DFT results

* cubic perovskite caesium calcium fluoride, substitutional barium impurity at the cesium site (BaCs): r2SCAN with HSE06 band edges (remark: further charges may be stable) PL FWHM (300 K, hole capture, initial charge 0) 0.74 eV
* orthorhombic magnesium silicon nitride, silicon antisite on the nitrogen site (SiN), position 4a, x/a = 0.11, y/b = 0.16, z/c = 0.42: r2SCAN with HSE06 band edges (remark: further charges may be stable) PL FWHM (300 K, hole capture, initial charge -1) 0.54 eV
* ferroelectric orthorhombic hafnium(IV) oxide, substitutional silicon impurity at the hafnium site (SiHf): HSE06 PL FWHM (300 K, hole capture, initial charge -1) 0.91 eV
* MgTi2O2(PO4)2 in P21/c, Li on Mg's site: r2SCAN with HSE06 band edges (remark: further charges may be stable) FWHM at 300 K of the luminescence from electron capture by a centre of charge 0 0.82 eV
* NASICON-type rubidium zirconium phosphate, substitutional aluminum impurity at the zirconium site (AlZr): r2SCAN with HSE06 band edges (remark: further charges may be stable) FWHM at 300 K of the luminescence from electron capture by a centre of charge 0 0.90 eV
* PbFCl-type neodymium oxide chloride, interstitial oxygen (O(i)): r2SCAN with HSE06 band edges PL FWHM (300 K, hole capture, initial charge -1) 0.78 eV
* Y3ScO6 in Ia-3, substitutional nickel impurity at the scandium site (NiSc): r2SCAN with HSE06 band edges FWHM at 300 K of the luminescence from electron capture by a centre of charge 0 0.70 eV
* Sr3GeO5 in P4/ncc, O vacancy, site 4c at 0.25 0.25 0.29: r2SCAN with HSE06 band edges (remark: further charges may be stable) PL FWHM (300 K, hole capture, initial charge +1) 0.61 eV
* AgBi4F13 in I-4, substitutional zirconium impurity at the bismuth site (ZrBi): r2SCAN with HSE06 band edges PL FWHM (300 K, hole capture, initial charge 0) 0.81 eV
* Te4O9 in R-3, C on O's site, site 18f at 0.03 0.77 0.55: r2SCAN+rVV10 with HSE06 band edges (remark: further charges may be stable) PL FWHM (300 K, hole capture, initial charge +3) 0.66 eV
* strontium orthogermanate in P2_1/c, substitutional arsenic impurity at the germanium site (AsGe): r2SCAN with HSE06 band edges PL FWHM (300 K, hole capture, initial charge -1) 0.82 eV
* La3ZnAlS7 in P6_3, substitutional indium impurity at the zinc site (InZn): r2SCAN with HSE06 band edges (remark: further charges may be stable) PL FWHM (300 K, hole capture, initial charge 0) 0.44 eV
* lithium hexatitanate in C2/m, substitutional aluminum impurity at the titanium site (AlTi), on the 4i (0.23, 0, 0.77) site: r2SCAN with HSE06 band edges (remark: further charges may be stable) FWHM at 300 K of the luminescence from electron capture by a centre of charge 0 0.77 eV
* spinel Y2MgS4, substitutional zirconium impurity at the yttrium site (ZrY): r2SCAN with HSE06 band edges (remark: further charges may be stable) PL FWHM (300 K, hole capture, initial charge 0) 0.35 eV
* β-diboron trioxide, substitutional carbon impurity at the oxygen site (CO), Wyckoff position 8b at (0.21, 0.13, 0.35): r2SCAN with HSE06 band edges (remark: further charges may be stable) PL FWHM (300 K, hole capture, initial charge -2) 0.98 eV
* Mg3CdTe4 in P-43m, substitutional lithium impurity at the magnesium site (LiMg): r2SCAN+rVV10 with HSE06 band edges FWHM at 300 K of the luminescence from electron capture by a centre of charge 0 0.41 eV